Calculated properties

## O grain-boundary diffusion in fcc Ag along the Σ5 (310)[001] symmetric tilt boundary
DFT-r2SCAN results
remark: this method missed its lab check
energy of the substitutional O above the most stable state of O there: 0.43 eV
energy of the interstitial O above the most stable state of O there: 0.00 eV

## Ti on Hf's site near the interface of monoclinic HfO2(001) on amorphous SiO2, 0.8 Å into the monoclinic HfO2 from interface 2, at a site bonded to 7 O
TASK results
remark: one site in one model; the same calculation in HSE06 missed its lab check
effective correlation energy U (charge -1): 1.95 eV

## wet-etch step in which HCl in water breaks the Ga-As bond of the GaAs cluster model Ga(OH)2(H2O)-AsH2, 3 extra explicit H2O, preassociated etchant at 1 mol/L, alternative to the lowest path found, direct route, no adduct
PBE0-D3(BJ)/SMD//B3LYP-D4 results
remark: this method missed its lab check; the metal has fewer neighbors than in many solids, so may react far more easily than its film; the metal may hold too few waters; ωB97M-V's barriers on metals are below measured ones
Gibbs energy barrier at 25 °C (largest rise from the reactants or any minimum reached first): 80.7 kJ/mol

## amorphous In-Ga-Zn-O (In:Ga:Zn = 1:2:1), O atom (bonded to 2 In and 2 Zn; 3.71 Å from the defect) at interstitial H (charge +1; as a hydroxyl; nearest metals Ga at 2.4 Å, Ga at 2.8 Å, Ga at 2.8 Å, Zn at 2.8 Å and Ga at 2.9 Å)
DFT-r2SCAN results
remark: such values missed their lab check; a learned potential made the glass; includes a lasting rearrangement of the glass
quadrupole coupling C_Q of ¹⁷O: 2.18 MHz
field-gradient asymmetry η: 0.60

## amorphous phase of Si2N2O, reaction Si-O + CH3OH → Si-OCH3 + H-O of one molecule with one Si-O bond, representative scissile bond of 1.64 Å, attacked Si center bearing 1 O and 3 N, departing O 2-fold coordinated by Si with a bond angle of 128°
transition-state theory on r2SCAN+rVV10 results
remark: not checked against measurements; a learned potential made the glass; other bonds change too; includes the molecule's move from another atom, where it may react more easily; the attacked bond doesn't fully break; no tunnelling or back reaction
log10 of the prefactor in s⁻¹ (including the zero-point term, 25 °C): 15.0
log10 of the rate constant in s⁻¹ (once the molecule is beside the bond, 400 °C): -7.5
log10 of the prefactor in s⁻¹ (including the zero-point term, 400 °C): 14.2
log10 of the rate constant in s⁻¹ (once the molecule is beside the bond, 900 °C): 1.5
log10 of the prefactor in s⁻¹ (including the zero-point term, 900 °C): 14.0

## CH3 adsorbed on Co/Si-terminated CoSi(100) precovered with 0.6 iPr-dad per nm², 1.56 nm² cell, iPr-dad: 1,4-diisopropyl-1,4-diazabutadiene
optB88-vdW//rev-vdW-DF2 results
remark: the same calculation in rev-vdW-DF2 missed its lab check on clean surfaces
adsorption energy (negative if bound): -2.26 eV

## first transition state for H2O2 with an intact O-O bond cleaving the Sc-O linkage of ScCl2(H2O)-OSc(OH)2(H2O), a Sc2O3 cluster model, in aqueous solution, 3 further explicit waters, etchant at 1 mol/L, a path on which the metal first binds the new group; at this point: Sc-O forms
B3LYP-D4/C-PCM results
Sc-O distance (bond to the leaving group): 2.130 Å
magnitude of the imaginary frequency: 117 cm-1
Sc-O distance (forming bond): 2.766 Å
angle between the forming bond and the bond to the leaving group: 69 degrees

## CH3CH(CH)N(a) → CH3C(CH)N(a) + H(a) on CoSi2(110)-Co/Si
rev-vdW-DF2 results
remark: not checked against measurements
reaction energy (each species adsorbed separately): -0.01 eV

## AbA-BcB-stacked parallel H-WTe2 bilayer, stacking written from the bottom layer up, anion sites capitalized
DFT (LDA) results
remark: not checked against measurements
interlayer spacing between the facing atomic planes: 3.359 Å
electrostatic potential step (vacuum above minus below): -66.5 mV
interlayer shear mode of rigid layers: 15.7 cm-1
interlayer breathing mode of rigid layers: 22.4 cm-1
splitting of the top two valence bands at K: 87 meV
mean electrostatic potential at the upper layer's atoms minus the lower's: -62.7 mV

## MgZn7Se8 (F-43m), Ir on Mg's site, an ordered alloy
DFT-HSE06 results
distance from the Ir atom to its nearest neighbour, Se (charge +2): 2.37 Å
displacement of the Ir atom from the lattice site (charge +2): 0.08 Å
distance from the Ir atom to its nearest neighbour, Se (charge +1): 2.39 Å
displacement of the Ir atom from the lattice site (charge +1): 0.04 Å
distance from the Ir atom to its nearest neighbour, Se (charge 0): 2.47 Å
displacement of the Ir atom from the lattice site (charge 0): 0.00 Å

## m-hafnia, barium atom occupying a hafnium lattice site complexed with an interstitial lithium atom, charge 0, spin 1/2, about C1 symmetry, nucleus: Ba with 8 O at 2.37 to 3.21 Å, part of the defect, 4.41 Å from the atom with the most spin
r2SCAN on HSE06 geometries results
remark: this charge is never the stable one
quadrupole coupling eQVzz/h of ¹³⁷Ba: -112 MHz
net spin on the atom (in its Voronoi cell): 0.015 electrons

## clean Ru(0001), band of the bend of SiH bonded to three Ru (mixed with the antisymmetric stretch of H bonded to Ru and Si; symmetric stretch of H bonded to Ru and Si; the higher in wavenumber of 2 such; one mode per cell) at the reacting site before the step SiH3* → SiH2* + H* (earlier: SiH4 dissociates at its bond to H), in-plane cell area of 1.0 nm²
r2SCAN+rVV10 results
remark: such values missed their lab check in r2SCAN+rVV10; other bonds also changed, which the equation doesn't show
harmonic wavenumber: 750 cm-1
harmonic wavenumber with D in place of H: 532 cm-1

## gaseous Sn(SiH3), name: (silyl)tin
binary-encounter-Bethe (BEB) theory on G0W0 levels//ωB97X-D3(BJ) results
remark: this method missed its lab check
peak total electron-impact ionization cross section: 10.5 Å²

## the aqueous cleavage of the Si-O bond of Si(CH3)(OH)2-OSiH3 (a cluster model of a low-k organosilicate) by water (helped by acetic acid), 3 further explicit waters, etchant at 1 mol/L, associative path
B3LYP-D4/C-PCM results
remark: this method missed its lab check
Gibbs energy rise at 25 °C (between the two points that set ωB97M-V's barrier): 96.0 kJ/mol

## gas-phase abstraction by CH3 from Nb(N(CH3)2)5, giving Nb(CH3NCH2)(N(CH3)2)4 + CH4
ωB97M-V//ωB97X-D3(BJ) results
remark: this method missed its lab check on transition metals' reaction enthalpies
reaction enthalpy at 298 K: -129.3 kJ/mol
Gibbs energy of reaction at 100 °C and 1 bar: -137.2 kJ/mol
Gibbs energy of reaction at 200 °C and 1 bar: -138.1 kJ/mol
Gibbs energy of reaction at 300 °C and 1 bar: -138.6 kJ/mol
Gibbs energy of reaction at 400 °C and 1 bar: -138.9 kJ/mol

## beta-silicon nitride (P63/m, no. 176), carbon atom occupying a silicon lattice site complexed with a titanium atom occupying a silicon lattice site, -3 charge state, S = 1/2, symmetry close to C1
PBEsol on HSE06 geometries results
net spin on all the C atoms: 0.00 electrons
net spin on all the N atoms: 0.10 electrons
net spin on all the Si atoms: 0.07 electrons
net spin on all the Ti atoms: 0.83 electrons

## wurtzite aluminum nitride, carbon atom occupying a nitrogen lattice site complexed with a vacant nitrogen site, defect charge +1, Cs point symmetry
RPBE at r2SCAN's lattice results
mean distance from C to 3 Al neighbours (for the defect's C): 1.892 Å

## diamond-cubic Ge (Fd-3m), As on Ge's site next to S on Ge's site, at the measured lattice, charge +1, C3v symmetry
DFT-HSE06 results
mean distance from S to 3 Ge neighbours (for the defect's S, 64-site cell, one k-point): 2.375 Å

## an O vacancy in amorphous In-Ga-Zn oxide (In:Ga:Zn = 4:2:3), mean over 4 sites with 1 In + 1 Ga + 1 Zn around the O site
DFT-HSE06 results
remark: a learned potential made the glass; not checked against measurements; the RPA puts such levels lower in energy; leaves out sites that trap nothing; some of its traps are shallow in r2SCAN, and may ionise in a larger cell
transition level below conduction band (+2/0): 0.09 eV

## HfO2/SiO2 gate stack on Si0.5Ge0.5(001) biaxially strained to Si, added Cl atom (bonded to 1 Si at 2.07 Å; 0.4 Å into the amorphous SiO2 from the Si0.5Ge0.5/SiO2 interface at the channel's upper face) at a Si dangling bond (backed by one Ge, one O and one Si) with added Cl (charge 0; 0.2 Å into the Si0.5Ge0.5 from the Si0.5Ge0.5/SiO2 interface at the channel's upper face) in a stack
DFT-HSE06 results
remark: one small model of the interface; the alloy is an ordered stand-in
intrinsic-atomic-orbital (IAO) charge of Cl (ground state): -0.28 e

## HF-modified GaN(0001) (7.6 HF adsorbed per nm², top Ga initially 75% NH2-capped and 25% NH3-capped), surface area of 1.05 nm² per cell
r2SCAN+rVV10 results
remark: the polar slab has an unscreened field
mean Bader charge before the modification (surface Ga bonded to 1 F of the added atoms): 1.68 e
mean Bader charge after the modification (surface Ga bonded to 1 F of the added atoms): 1.77 e
mean length of the intact back bonds to N before the modification (surface Ga bonded to 1 F of the added atoms): 1.949 Å
mean length of the intact back bonds to N after the modification (surface Ga bonded to 1 F of the added atoms): 1.930 Å

## H at an interstitial site in a-SnO2, averaged across sites
HISS results
remark: a learned potential made the glass; not checked against measurements; some of its traps are shallow in r2SCAN, and may ionise in a larger cell
energy as a hydroxyl beside two trapped electrons less that as a hydride (charge -1): -1.18 eV

## freestanding graphene, one impact of a neutral 25 eV F atom, incident along the normal, aimed at a point 0.1 Å from the highest C atom, on a line that passes 0.10 Å from C at the top and 1.36 Å from C at the top, slab at 0 K
r2SCAN molecular dynamics results
remark: an atom too slow to escape was removed all the same; one trajectory, not a mean
kinetic energy of the atoms that stay (at the run's end, after 179 fs): 9.44 eV
gain in potential energy (at the run's end, after 179 fs): 13.91 eV
energy carried off by the damping that stands for the surrounding solid (at the run's end, after 179 fs): 2.20 eV

## O_i near the a-HfO2/a-InGaZnO4 interface, 6.1 Å into the amorphous InGaZnO4 from interface 1, bonded to 1 In + 1 O + 1 Zn at charge 0, bonded to 3 Ga + 1 In at charge -2, Fermi level at the VBM of amorphous InGaZnO4, against O2 molecules
HISS results
remark: one site in one model; not checked against measurements
formation energy (charge 0): 1.32 eV
formation energy (charge -1): 4.60 eV
formation energy (charge -2): 6.27 eV

## freestanding (10-10)-oriented film of wurtzite ZnO (P63mc, 6 cation layers thick), 2×1 lateral cell (34 Å²), no adsorbates, 1 substitutional Mg at Zn sites, dopants in the subsurface cation layer
PBEsol on r2SCAN+rVV10 geometries results
remark: not checked against measurements
solution energy (taking up rock-salt MgO and giving off wurtzite ZnO): 0.201 eV per Mg
change on doping in the vacuum-level step (face near the dopants minus far face): 0.02 eV

## initially bare monoclinic WO3 (001) surface after exchanging 1.8 O nm⁻² for 2 Cl apiece, surface area of 1.08 nm² per cell
RPBE//r2SCAN+rVV10 results
shift of the vacuum level from the unmodified surface (against the potential deep in the slab): 0.39 eV

## aqueous cleavage of the Si-Ge bond of Si(OH)2-Ge on an edge of a ten-atom cage cut from silicon and capped with H, as on a (100) face, with Si elsewhere (a cluster model of SiGe) by F⁻, 3 additional explicit water molecules, 1 M etchant, associative mechanism
r2SCAN-D4/SMD//B3LYP-D4 results
remark: this method missed its lab check
Gibbs energy of the product complex relative to the separated reactants (25 °C): -52.5 kJ/mol

## cubic AlMo3 (Pm-3n, no. 223), platinum diffusion via vacancies, Mo-site substitutional–vacancy pair, vacancy also on the Mo site
PBEsol on r2SCAN geometries results
remark: not checked against measurements
solute-vacancy binding energy (positive if they attract): 1.00 eV

## amorphous In-Ga-Zn-O (In:Ga:Zn = 2:1:1), Ga atom (neighbours O at 1.79, 1.86, 1.87 and 1.92 Å; nearest metal In at 3.02 Å; 3.35 Å from the defect) at interstitial H (charge +1; as a hydroxyl; nearest metals Ga at 2.4 Å, Ga at 2.6 Å, Ga at 2.8 Å, In at 3.1 Å and Zn at 3.1 Å)
LAK on r2SCAN geometries results
remark: such values missed their lab check; a learned potential made the glass
quadrupole coupling C_Q of ⁷¹Ga: -15.6 MHz
field-gradient asymmetry η: 0.76

## adsorbed cyclic CH(SiH3)CHCHCHCH on the Ti5Si3(0001) surface exposing both Si and Ti
RPBE//rev-vdW-DF2 results
remark: the same calculation in rev-vdW-DF2 missed its lab check; the program warned about an electronic state; some starts fell apart, so it may be short-lived
adsorption energy (negative if bound): -1.64 eV
formation energy (against SiH4(g), CH4(g) and H2(g)): 5.04 eV

## non-crystalline SiO2 having 1.4 free OH groups per nm² of surface, recoil ejection of Si(OH) from the surface, centre-of-mass kick of 20.29 eV on Si(OH) along the outward normal, anchored by 3 Si-O bonds, Si 1.05 Å under the highest atom, 1.45 nm² cell, 0 K, one trajectory, fragment defined as the kicked atoms plus attached ligands, excluding any that came off
r2SCAN molecular dynamics results
remark: a learned potential made the glass
rise of the departing fragment (at 5.77 fs): 0.53 Å
rise of the departing fragment (at 11.57 fs): 1.01 Å
rise of the departing fragment (at 18.46 fs): 1.51 Å
rise of the departing fragment (at 27.92 fs): 2.05 Å
rise of the departing fragment (at 39.55 fs): 2.51 Å
rise of the departing fragment (at 57.46 fs): 3.00 Å

## polar orthorhombic (Pca21) Hf0.5Zr0.5O2 with Mg on 3.12% of the cation sites and compensating vacancies on 1.56% of the O sites, (001) film at +3% biaxial strain, one quasi-random Zr16Hf15MgO63 cell, uniform polarization reversal with the polar and spacer layers swapping roles
r2SCAN+rVV10 results
remark: this method missed its lab check; the path passes a structure below both polar states; real films switch at far lower fields
intrinsic coercive field from the path's steepest slope (forward): 38.4 MV/cm
intrinsic coercive field from the path's steepest slope (backward): 25.3 MV/cm